{"formula": "PtSnZr2Se8", "case": "two-dimensional structure, with the lattice vectors of Zr2SnPtS8", "xc": "DFT-PBE", "ionization potential (IP) [eV]": 5.20}
{"formula": "GeP (germanium monophosphide)", "case": "two-dimensional structure, under an in-plane biaxial strain of -2.4%", "xc": "PW91", "ionization potential (IP) [eV]": 5.43}
{"formula": "ZrSn2S6", "case": "two-dimensional structure", "xc": "DFT-r2SCAN", "ionization potential (IP) [eV]": 7.20}
{"formula": "SnS2 (stannic sulfide)", "case": "two-dimensional structure, with the lattice vectors of PtS2", "xc": "DFT-r2SCAN", "ionization potential (IP) [eV]": 6.80}